DFT results

Q: What does rVV10 give for L12 Pt3Zn (Pm-3m) (on the lattice of Pt3Ag) (remark: doubtful)?
A: The average band velocity magnitude at EF is 3.537 10⁵ m/s.

Experimentally, unstrained MgTe (β, wurtzite, P63mc) has a band gap of 3.49 eV (direct).
Q: What does HSE06@PBE give for wurtzite MgTe (#186) (+1.6% uniaxial strain parallel to [0001])?
A: The computed direct gap Eg,dir is 3.054 eV.

Q: What does mBJ give for orthorhombic Ti₂ZrO₆ (#71) (remark: doubtful)?
A: The harmonic mean of the directional hole effective masses is 0.663 m₀.

Task: estimate the PBE result for cubic CuRu₂P₂I₂ (#216) (+0.5% uniaxial strain parallel to [111]).
Answer: cell length a 10.63 Å, theoretical density 6.423 g/cm^3, ⟨dNN⟩ 2.373 Å, smallest first-neighbour distance of phosphorus 2.312 Å and maximum first-shell P–neighbour separation r_max 2.438 Å

Task: estimate the PET-OMAD-S (machine-learned potential) result for trigonal ordered Cd₀.₅Hg₀.₅S (#156).
Answer: mean atomic volume 25 Å^3/atom

Task: estimate the SevenNet-0 (machine-learned potential) result for TiIrSi (Pnma) (+3.6% uniaxial strain along [010]).
Answer: ΔE vs. the undeformed cell 3.937 meV atom⁻¹ and uniaxial stress (tension positive) 2.591 GPa

Q: What does PBE give for orthorhombic ZrTi₃Si₂Ge₂ (#47) (external pressure of 12 GPa)?
A: The cell length a is 3.678 Å, the lattice constant b is 4.292 Å, the lattice parameter c is 7.556 Å, the theoretical density is 6.074 g/cm^3 and the ⟨dNN⟩ is 2.614 Å.

Task: estimate the GLLB-SC result for rhombohedral GaAl₂InO₆ (#146).
Answer: computed bandgap 5.7 eV

Task: estimate the PBEsol result for tetragonal Ba₂PbSn₃O₉ (#123) (remark: doubtful: it includes the strain energy of another functional's geometry).
Answer: enthalpy of formation -1.9 eV atom⁻¹

Task: estimate the PBEsol result for Ge3Hf3N8 (Pm).
Answer: mean atomic volume 14 Å^3/atom

Task: estimate the PET-OMAD-S (machine-learned potential) result for cubic Ba₂LaSbS₆ (#225) (remark: without LO-TO splitting).
Answer: highest-frequency Γ mode without LO–TO splitting 402 1/cm

Task: estimate the SevenNet-l3i5 (machine-learned potential) result for rhombohedral GeSnSSe (#160).
Answer: lowest ω_opt(Γ) (< 0 if imaginary) 57.62 1/cm

Task: estimate the PBEsol+D3(BJ) result for rhombohedral Li₄Au₂AlPb (#160) (remark: doubtful: it includes the strain energy of another functional's geometry).
Answer: enthalpy of formation -0.5 eV atom⁻¹

Task: estimate the PBE+U result for tetragonal Au₂CrF₆ (#136).
Answer: largest local magnetic moment (spin contribution) 2.920 Bohr magnetons

Q: What does r2SCAN give for monoclinic In₂Ga₃Sc₃N₈ (#6)?
A: The electron band mass is 0.23 m₀.

Q: What does PBEsol give for rhombohedral C₄Si (#166)?
A: The G_VRH is 271.2 GPa, the E_VRH is 625.7 GPa, the second-order elastic constant C11 is 652.7 GPa, the second-order elastic constant C12 is 112.6 GPa and the second-order elastic constant C13 is 89.55 GPa.

Task: estimate the PBEsol result for monoclinic ordered Hf₀.₅Zr₀.₅O₂ (#4).
Answer: mean atomic volume 11 Å^3/atom

Q: What does AM05 give for cubic CrSi (#216)?
A: The net spin moment is 1.0 Bohr magnetons per atom.

Q: What does PET-OMAD-S (machine-learned potential) give for In4GaPAs4 (I4mm)?
A: The mean atomic volume is 21 Å^3/atom.

Task: estimate the SevenNet-0 (machine-learned potential) result for monoclinic HfTi₂O₆ (#5).
Answer: mean atomic volume 21 Å^3/atom

Q: What does PBE+D3(BJ) give for trigonal TiS₂ (#164) (+3% equibiaxial strain in (0001)) (remark: doubtful)?
A: The density of electronic states g(E) within roughly 0.2 eV on either side of the Fermi level is 0.145 states/eV per atom.

Task: estimate the HSE06@PBE result for trigonal Ga₂AlP₃ (#156).
Answer: computed direct gap Eg,dir 2.392 eV

Q: What does LDA give for a freestanding sheet of ordered MoS₁.₅Se₀.₅ (isotropic in-plane strain of -1.2%) (remark: doubtful)?
A: The E_vac − E_CBM is 4.5 eV.

Task: estimate the MACE-MPA-0 (machine-learned potential) result for TaSi2CGe2 (P3m1) (-4.5% biaxial strain in the (0001) plane).
Answer: ΔE vs. the undeformed cell 20.58 meV atom⁻¹ and mean biaxial stress (tension positive) -3.802 GPa

Task: estimate the PBEsol result for a freestanding sheet of VNbTe₄.
Answer: density of electronic states g(E) within roughly 0.2 eV on either side of the Fermi level 0.677 states/eV per atom, near-EF spin polarization -1.80 % and largest local magnetic moment (spin contribution) 0.938 Bohr magnetons

Task: estimate the PET-OMat-S (machine-learned potential) result for trigonal InGa₂BP₄ (#156).
Answer: mean atomic volume 20 Å^3/atom

Q: What does PBE give for cubic Na₃AuO (#221)?
A: The enthalpy of formation is -0.8 eV atom⁻¹.

Task: estimate the PBEsol result for rhombohedral ZnGeN₂ (#160) (keeping the ZnSiN₂ lattice).
Answer: G_VRH 78.66 GPa, E_VRH 213.5 GPa, second-order elastic constant C11 376.9 GPa, second-order elastic constant C12 194.1 GPa, second-order elastic constant C13 165.4 GPa and second-order elastic constant C33 440.3 GPa

Task: estimate the PBEsol result for tetragonal LiMg₆MnO₈ (#123) (-2% equibiaxial strain in (100)).
Answer: lattice parameter c 8.231 Å, theoretical density 3.869 g/cm^3, ⟨dNN⟩ 1.988 Å, smallest first-neighbour distance of lithium 2.056 Å, maximum first-shell Li–neighbour separation r_max 2.224 Å and (100) out-of-plane strain 1.423 %

Q: What does LDA give for tetragonal VO (#139) (+3.6% shear, axes [110] and [001])?
A: The net spin moment is 0.0 Bohr magnetons per atom.

Task: estimate the PBE result for tetragonal ordered RbCl₀.₈I₀.₂ (#123).
Answer: enthalpy of formation -1.8 eV atom⁻¹

Task: estimate the PET-OMAD-S+D3(BJ) (machine-learned potential) result for rhombohedral GaAlO₃ (#155) (+3.6% uniaxial strain parallel to [0001]).
Answer: ΔE vs. the undeformed cell 11.45 meV atom⁻¹ and uniaxial stress (tension positive) 11.55 GPa